Computed values

Task: estimate the DFT (PBEsol) result for Mg5HgO6 (P-6m2).
Answer: bulk modulus 118 GPa

Q: What does DFT (PBEsol) give for RhMg2 (P-3m1, No. 164)?
A: The bulk modulus is 88 GPa.

Q: What does DFT (PBEsol) give for ZrCrCN (R3m, No. 160) (remark: not the ground state)?
A: The bulk modulus is 233 GPa.

Q: What does DFT (PBEsol) give for InZnCsBr2Cl4 (C2, No. 5)?
A: The bulk modulus is 17 GPa.

Task: estimate the DFT (PBEsol) result for MnFe2Hf3Sb6 (P-31m).
Answer: bulk modulus 126 GPa

Task: estimate the BLYP result for InCs3Cl6 (R-3, No. 148).
Answer: bulk modulus 11 GPa

Q: What does MACE-MPA-0 (machine-learned potential) give for GaAl3N2P2 (P3m1)?
A: The bulk modulus is 99 GPa.

Q: What does DFT (PBEsol) give for Ge3Pb3C2 (R3m, No. 160)?
A: The bulk modulus is 60 GPa.